Task: estimate the r²SCAN result for IrMn2 (Pnma).
Answer: elastic constant (C44) 135 GPa, elastic constant (C55) 61.7 GPa and elastic constant (C66) 129 GPa

Task: estimate the r²SCAN result for Y4PSe3 (Cmmm).
Answer: elastic constant (C11) 141 GPa, elastic constant (C12) 26.2 GPa, elastic constant (C13) 76.6 GPa, elastic constant (C22) 191 GPa, elastic constant (C23) 26.2 GPa and elastic constant (C33) 147 GPa

Task: estimate the r²SCAN result for GaAgLa3 (Cmcm).
Answer: elastic constant (C44) 26.2 GPa, elastic constant (C55) 17.7 GPa and elastic constant (C66) 25.9 GPa

Task: estimate the r²SCAN result for Sn2Mn3 (Pnma).
Answer: elastic constant (C44) 55.7 GPa, elastic constant (C55) 45.8 GPa and elastic constant (C66) 60.7 GPa

Q: What does r²SCAN give for Al2MnY (Cmcm)?
A: The elastic constant (C11) is 145 GPa, the elastic constant (C12) is 31.2 GPa, the elastic constant (C13) is 73.9 GPa, the elastic constant (C22) is 150 GPa, the elastic constant (C23) is 33.4 GPa and the elastic constant (C33) is 141 GPa.

Q: What does r²SCAN give for Ca2ZrTiSi2O10 (P-1)?
A: The elastic constant (C24) is 24.5 GPa, the elastic constant (C25) is 14.0 GPa, the elastic constant (C26) is -25.0 GPa, the elastic constant (C34) is -11.4 GPa, the elastic constant (C35) is 2.2 GPa and the elastic constant (C36) is -5.1 GPa.

Q: What does r2SCAN+rVV10 give for SnSc2Se4 (C2/m)?
A: The elastic constant (C11) is 69.1 GPa, the elastic constant (C12) is 35.6 GPa, the elastic constant (C13) is 34.5 GPa, the elastic constant (C22) is 96.0 GPa, the elastic constant (C23) is 29.5 GPa and the elastic constant (C33) is 92.7 GPa.

Q: What does r²SCAN give for Hf2Mg2SrO7 (I4/mmm)?
A: The elastic constant (C11) is 359 GPa, the elastic constant (C12) is 111 GPa, the elastic constant (C13) is 80.1 GPa, the elastic constant (C33) is 242 GPa, the elastic constant (C44) is 80.9 GPa and the elastic constant (C66) is 101 GPa.

Q: What does r²SCAN give for orthorhombic AgSCN?
A: The elastic constant (C11) is 34.4 GPa, the elastic constant (C12) is 14.1 GPa, the elastic constant (C13) is 14.2 GPa, the elastic constant (C22) is 43.4 GPa, the elastic constant (C23) is 13.8 GPa and the elastic constant (C33) is 18.2 GPa.

Task: estimate the r²SCAN result for Mo2RuS4 (P-1).
Answer: elastic constant (C24) 3.3 GPa, elastic constant (C25) 2.4 GPa, elastic constant (C26) -10.2 GPa, elastic constant (C34) -14.9 GPa, elastic constant (C35) 6.4 GPa and elastic constant (C36) 1.4 GPa

Task: estimate the r²SCAN result for low-temperature Al11Mn4.
Answer: elastic constant (C45) 4.0 GPa, elastic constant (C46) -9.9 GPa and elastic constant (C56) 2.7 GPa

Task: estimate the r²SCAN result for FeCoPd2 (P4/mmm).
Answer: elastic constant (C11) 214 GPa, elastic constant (C12) 175 GPa, elastic constant (C13) 143 GPa, elastic constant (C33) 278 GPa, elastic constant (C44) 103 GPa and elastic constant (C66) 138 GPa

Q: What does r²SCAN give for Sn (Fm-3m)?
A: The elastic constant (C11) is 51.7 GPa, the elastic constant (C12) is 52.2 GPa and the elastic constant (C44) is 15.2 GPa.

Task: estimate the r²SCAN result for Cu3Ni (Imm2).
Answer: elastic constant (C11) 268 GPa, elastic constant (C12) 112 GPa, elastic constant (C13) 161 GPa, elastic constant (C22) 315 GPa, elastic constant (C23) 105 GPa and elastic constant (C33) 275 GPa

Q: What does r2SCAN+rVV10 give for Eu5Bi3 (P63/mcm)?
A: The elastic constant (C11) is 81.0 GPa, the elastic constant (C12) is 26.5 GPa, the elastic constant (C13) is 16.6 GPa, the elastic constant (C33) is 49.3 GPa and the elastic constant (C44) is 22.7 GPa.

Q: What does r²SCAN give for Zn2MgLaSi2 (P-3m1)?
A: The elastic constant (C11) is 128 GPa, the elastic constant (C12) is 57.3 GPa, the elastic constant (C13) is 59.2 GPa, the elastic constant (C33) is 98.3 GPa, the elastic constant (C44) is 56.7 GPa and the elastic constant (C14) is 17.7 GPa.